{"compound": "monoclinic wolframite scandium niobate", "system": "Ga at the Nb position (Ga_Nb), substituted fraction x = 1/4", "method": "revTPSS", "net spin moment of the cell [μB]": 2, "largest spin moment on one atom [μB]": 0.610}
{"compound": "diamond cubic Si", "space_group": "Fd-3m", "system": "Te substituting for Si, 1 in 54", "method": "GGA-PBEsol", "remark": "doubtful: the moment doesn't fit the electron count, so bands are partly filled on this k-mesh", "net spin moment of the cell [μB]": 1.053, "largest spin moment on one atom [μB]": 0.031}
{"compound": "Cs2Sr2AsBi", "space_group": "P4mm", "system": "neutral As vacancy, 24-atom cell", "method": "r²SCAN", "net spin moment of the cell [μB]": 1, "largest spin moment on one atom [μB]": 0.054}
{"compound": "V₂Sn₂S₃Se₅", "system": "neutral vacancy on the S sublattice (v_S) (site 1 of 3) in a sheet, 36-atom host supercell", "method": "GGA-PBEsol", "net spin moment of the cell [μB]": 2.03, "largest spin moment on one atom [μB]": 0.606}
{"compound": "LaOH", "space_group": "#216", "system": "P at the O position (P_O), substituted fraction x = 1/8", "method": "LDA", "remark": "doubtful: the moment doesn't fit the electron count, so bands are partly filled on this k-mesh", "net spin moment of the cell [μB]": 0.895, "largest spin moment on one atom [μB]": 0.329}
{"compound": "CoPt₉Ni₂", "space_group": "#123", "system": "neutral vacancy on the Pt sublattice (V_Pt) (site 3 of 4), 48-atom host supercell", "method": "GGA-PBEsol", "remark": "doubtful", "net spin moment of the cell [μB]": 19.5}
{"compound": "HfGeO4", "space_group": "I41/a", "system": "As substituting for Ge, 12.5% As", "method": "r2SCAN+rVV10", "net spin moment of the cell [μB]": 1, "largest spin moment on one atom [μB]": 0.186}
{"compound": "Tl₂HSI", "space_group": "#99", "system": "As at the S position (As_S), substituted fraction x = 1/6", "method": "TASK", "net spin moment of the cell [μB]": 1.009, "largest spin moment on one atom [μB]": 0.335}
{"compound": "Ca₂NbN₃", "space_group": "#36", "system": "C at the N position (C_N) (5-fold site), 5.56% C doping", "method": "r2SCAN+D3(BJ)-ATM", "net spin moment of the cell [μB]": 1, "largest spin moment on one atom [μB]": 0.472}
{"compound": "tetragonal strontium titanate", "system": "N at the O position (N_O) (6-fold site), 16.7% N doping", "method": "WC", "net spin moment of the cell [μB]": 1, "largest spin moment on one atom [μB]": 0.819}
{"compound": "Cu2HgGeS3Te", "space_group": "Cm", "system": "Sb substituting for Te, 1 in 4", "method": "LDA", "remark": "doubtful", "net spin moment of the cell [μB]": 0.224, "largest spin moment on one atom [μB]": 0.075}
{"compound": "lithium oxide", "space_group": "#225", "system": "Cd at the Li position (Cd_Li), 3.85% Cd doping", "method": "r²SCAN", "net spin moment of the cell [μB]": 1, "largest spin moment on one atom [μB]": 0.154}
{"compound": "manganese antimony telluride", "space_group": "#2", "system": "Cu at the Mn position (Cu_Mn) (site 2 of 2), substituted fraction x = 1/4", "method": "r²SCAN", "remark": "not the ground state", "net spin moment of the cell [μB]": 14, "largest spin moment on one atom [μB]": 4.217}
{"compound": "La2YAlO6", "space_group": "R-3", "system": "Ca substituting for Y, 1 in 4", "method": "GGA-PBEsol", "remark": "doubtful", "net spin moment of the cell [μB]": 0.158, "largest spin moment on one atom [μB]": 0.008}
{"compound": "Cs₂LiCrI₆", "space_group": "#164", "system": "Te at the I position (Te_I), substituted fraction x = 1/18", "method": "GGA-PBEsol", "net spin moment of the cell [μB]": 8, "largest spin moment on one atom [μB]": 3.021}
{"compound": "In₃Al₄As₇", "space_group": "#8", "system": "O at the As position (O_As) (site 1 of 7), substituted fraction x = 1/21", "method": "HSE06", "remark": "doubtful", "net spin moment of the cell [μB]": 0.500, "largest spin moment on one atom [μB]": 0.105}